DFT results

r²SCAN predicts that FeHf₁₄ZrO₃₂ [P1] (remark: the magnetic order is undecided) has a magnetic moment of 0.1 Bohr magnetons per atom.

HSE06 gives Ag₂ZnSnSe₂S₂ [P1] a computed minimum direct band gap of 1.33 eV and a computed band gap including spin-orbit coupling of 1.31 eV.

r2SCAN with spin-orbit coupling gives BaAl₂Te₄ [P4/nbm] a spin splitting at the top of the valence band with the r2SCAN meta-GGA of 0.000 meV, a linear spin-splitting coefficient at the valence band maximum (r2SCAN) of 0.00 eV Å, a Rashba contribution to the spin texture at the valence band edge (r2SCAN) of 0.00 %, a CBM spin splitting (r2SCAN) of 0.000 meV and a r2SCAN k-linear spin-splitting coefficient at the CBM of 0.00 eV Å.

r2SCANh gives AgSbSe [Pnma] a magnetic moment of 0.0 Bohr magnetons per atom.

r²SCAN gives a neutral O vacancy in BiTa3O9 [P21/m] (O-rich) a formation enthalpy of 5.0 eV.

r²SCAN gives Ruddlesden-Popper Ca₄Ti₃O₁₀ a static permittivity εs in the screened Coulomb potential of a point charge of 149.2.

r2SCAN+rVV10 gives Rb₃Mg₂Cl₇ [I4/mmm] a bulk modulus B0 of 30 GPa.

r²SCAN gives Rb2Cd2O3 [P21/c] a cell volume per atom of 19 Å³ per atom.

r²SCAN predicts that SrNiSn₃ [I4mm] has an elongation of the equilibrium morphology of 1.17, a degree of flatness of the equilibrium particle shape of 1, a largest {hkl} Wulff area fraction of 47 %, a weighted surface energy of the Wulff shape of 0.67 J/m2, a formation energy of a 5 nm nanoparticle of -0.308 eV per atom and a sphericity Ψ of the equilibrium particle shape of 0.94.

r²SCAN predicts that Nb₁₈CrGa₁₁ [C2] has a formation energy per atom of -0.4 eV per atom.

an independent-particle absorption spectrum (r2SCAN, shifted to HSE06's gap) gives Sr₃(BO₃)P [P6₃/mmc] (gap: HSE06, wavelength: 589, thickness: 500) a computed optical absorption edge minus bandgap of 0.46 eV, an index of refraction n for 589 nm light of 2.24 and a birefringence value (Δn) at λ = 589 nm of 0.111.

r2SCAN+rVV10 gives Ta₅W₃ [P4/mmm] a G of 68 GPa and an E-modulus of 187 GPa.

RPBE predicts that the (001) surface of ZrMoN [P4/nmm] (remark: on (001), O next to Zr, H to N) has a dissociative chemisorption energy of H₂O with fragments on neighbouring sites at the RPBE level of -0.15 eV.

r²SCAN gives orthorhombic silicon diarsenide [Pbam] a r2SCAN high-frequency relative permittivity of 9.98.

r²SCAN gives CuCdAlS₃ [Cm] a formation energy per atom of -0.9 eV per atom.

RPBE gives the (011̄2) Sm₂Rh₃Zn surface [R3̄m] (remark: on (01−12), next to Rh, Sm and Zn) a dissociative chemisorption energy of N₂ with fragments on neighbouring sites at the RPBE level of -0.41 eV.